Simulation summary

[PBEsol] amorphous SiO2 with 4.1 OH per nm², band of the symmetric Mo-Cl stretch of Cl bonded to Mo (one mode per cell) at the reacting site after the step O-H* + O-MoOCl3* → (O)2MoOCl2* + HCl (earlier: MoOCl4 binds at O-H and loses Cl as HCl), 1.5 nm² cell (remark: such values missed their lab check in r2SCAN+rVV10; one small patch, and a learned potential made the glass; another conformer than in r2SCAN+rVV10; the product may have lower forms; less sure, as it couples to atoms that were held): harmonic wavenumber = 396 cm-1